Calculated properties

amorphous InGaZnO4 generated with a cooling rate of 3 K/ps, O atom (bonded to 1 In, 2 Ga and 1 Zn; 3.49 Å from the defect) at interstitial H (charge -1; as a hydroxyl; nearest metals Zn at 2.2 Å, In at 2.6 Å, Ga at 2.6 Å, In at 2.7 Å and In at 2.8 Å) by HSE06 on r2SCAN geometries (remark: such values missed their lab check; a learned potential made the glass; metals trap two of the electrons, and in HSE06 such forms are almost never as stable as charge +1; includes a lasting rearrangement of the glass; the sign means little, as η is near 1) => quadrupole coupling C_Q of ¹⁷O -3.35 MHz